DFT results

reaction star-C4* → CCC* + C* on Ni-terminated δ-Ni2Si(100) (axes b < a < c), star-C4: three bare carbon atoms around a fourth; RPBE//rev-vdW-DF2 (remark: not checked against measurements; the surface itself rearranges); reaction energy (each species adsorbed separately): -0.36 eV
elementary step Ir(C2H5)F5* → Ir(C2H4)F5* + H* at the Al/Ir-terminated (110) surface of IrAl; rev-vdW-DF2 (remark: this method puts whole depositions too far uphill); reaction energy (each species adsorbed separately): -0.62 eV
non-crystalline SiO2 with 4.1 surface OH groups per square nanometer, reaction O-H* + InMe3 → O-InMe2* + CH4 (InMe3 = trimethylindium), simulation cell cross-section 1.45 nm²; optB88-vdW//r²SCAN+rVV10 (remark: not checked against measurements; one patch of a glass that a learned potential made; the slab has a lower form); reaction energy (from the separated reactants to the adsorbed products): -2.19 eV; reaction energy (from the separated reactants to the separated products): -2.00 eV; desorption energy of the gaseous product: 0.19 eV
the reaction IrCl(CO)3* + AlH2* → Ir(CO)3* + AlH2Cl* on Ir(111); rev-vdW-DF2 (remark: this method puts whole depositions too far uphill; a bond is so stretched that an adsorbate may be little more than its pieces); reaction energy (each species adsorbed separately): -1.23 eV
scission of Rh(CH2CHCH2)(CO)2* into Rh(CH2CHCH)(CO)2* and H* on Si-terminated MnP-type RhSi(011) (cell axes ordered b < a < c); rev-vdW-DF2 (remark: this method puts whole depositions too far uphill); reaction energy (each species adsorbed separately): -0.01 eV
reaction Ru(chd)(CO)* → Ru(chd)* + CO* on Al-terminated RuAl(100), chd: 1,3-cyclohexadiene; optB88-vdW//rev-vdW-DF2 (remark: this method puts whole depositions too far uphill); reaction energy (each species adsorbed separately): 1.08 eV
reaction MoO(acac)2(OH)* + H* → MoO(acac)2* + H2O* on Mo(321), acac: acetylacetonate; optB88-vdW//rev-vdW-DF2 (remark: this method puts whole depositions too far uphill); reaction energy (each species adsorbed separately): 0.95 eV
Ru(0001) (clean surface), reaction HfCp2Cl2 → C10H9Cl2Hf* + H* (by C-H scission; HfCp2Cl2 = dichlorobis(cyclopentadienyl)hafnium) at a full inhibitor layer of bis(dimethylamino)dimethylsilane (bound by SiMe2(NMe2)2 → SiC6H17N2* + ½ H2; 1.9 per nm²), simulation cell cross-section 1.57 nm²; optB88-vdW//r²SCAN+rVV10 (remark: not checked against measurements; the inhibitors move aside, over an unknown barrier); reaction energy (from the separated reactants to the adsorbed products): 0.15 eV
conversion of surface-bound AlH3Cl and WOCl3 into surface-bound WHOCl3 and AlH2Cl on W(110); RPBE//rev-vdW-DF2 (remark: this method puts whole depositions too far uphill); reaction energy (each species adsorbed separately): 0.66 eV
the reaction Al(N(CH3)2)(acac)* → Al(acac)* + N(CH3)2* on Al/Rh-terminated RhAl(110), acac: acetylacetonate; optB88-vdW//rev-vdW-DF2 (remark: this method puts whole depositions too far uphill); reaction energy (each species adsorbed separately): 0.65 eV
dissociation of adsorbed BH2 into adsorbed BH and H on Cu(111); RPBE//rev-vdW-DF2 (remark: not checked against measurements); reaction energy (each species adsorbed separately): 0.26 eV
dissociation of adsorbed CH2OH into adsorbed CHOH and H on Pt(111); rev-vdW-DF2 (remark: not checked against measurements); reaction energy (each species adsorbed separately): -0.26 eV
silicon (100) surface, 2×1 dimer reconstruction, with one hydrogen atom on each dimer atom, reaction Si-H* + MoO2Cl2 → Si-Cl* + MoHO2Cl, simulation cell cross-section 1.18 nm²; HSE06-D3(BJ)//r²SCAN+rVV10 (remark: not checked against measurements); reaction energy (from the separated reactants to the adsorbed products): -0.20 eV; reaction energy (from the separated reactants to the separated products): 0.41 eV; desorption energy of the gaseous product: 0.61 eV
CH3NH2* → CH2NH2* + H* on the Si-terminated Mo3Si(110) surface; RPBE//rev-vdW-DF2 (remark: not checked against measurements); reaction energy (each species adsorbed separately): 0.58 eV
non-crystalline Al2O3 with 7.2 surface OH groups per square nanometer, reaction Mo(CO)6 → Mo(CO)5* + CO at a full inhibitor layer of ethanethiol (bound by EtSH + OH* → C2H5S* + H2O; 4.5 per nm²), simulation cell cross-section 1.11 nm²; rev-vdW-DF2//r²SCAN+rVV10 (remark: not checked against measurements; one patch of a glass that a learned potential made; the slab has a lower form); reaction energy (from the separated reactants to the adsorbed products): 2.16 eV; reaction energy (from the separated reactants to the separated products): 2.07 eV
the reaction Si(CH3)2* → SiCH3* + CH3* on Al-terminated θ-CuAl2(001); r²SCAN+rVV10//rev-vdW-DF2 (remark: not checked against measurements); reaction energy (each species adsorbed separately): 0.19 eV